InLuCl6 (C2/c, monoclinic)
functional: MACE-MPA-0+D3(BJ) (machine-learned potential)
remark: without LO-TO splitting
highest Γ-point phonon frequency: 274 cm⁻¹

Ba3IrO6 (C2/m), +2.4% biaxial strain in the (010) plane
functional: MACE-MPA-0 (machine-learned potential)
E(ε) − E(0): 6.661 meV per atom
mean in-plane stress σ_∥ (positive = tensile): 2.439 GPa